Computed values

* tetragonal Ga2Te5(101)/monoclinic Cu2SiSe3(010): r²SCAN+rVV10 work of separation per unit area 0.73 J m⁻², shortest nearest-neighbor distance across the interface 2.46 Å, interface dipole potential -0.49 eV
* Ir(001) on OsB2(110) (ruthenium diboride structure): r²SCAN+rVV10 interface separation energy 5.06 J m⁻², work of adhesion W_ad (at most 2γ_metal) 5.06 J m⁻², θ_c 65 °, interfacial distance 1.81 Å